First-principles data

An O atom (neighbours Ga at 1.81 Å (which has 4 O), Zn at 1.93 Å (5 O), In at 2.20 Å (4 O); 2.78 Å from the defect) at interstitial H (charge -1; as H on metal; nearest metals In at 1.8 Å, In at 2.8 Å, Ga at 3.0 Å, Zn at 3.2 Å and In at 3.3 Å) in low-density a-InGaZnO4 (ρ = 5.24 g/cm³) was studied in HSE06 ΔSCF on r2SCAN geometries (remark: not checked against measurements; a learned potential made the glass; usually not the lowest form at this charge; includes a lasting rearrangement of the glass; without the cell's charged background, about 0.2 eV higher per unit of positive charge), where its core-level O 1s binding-energy shift (relative to its element's mean in the defect-free film) equals -0.51 eV.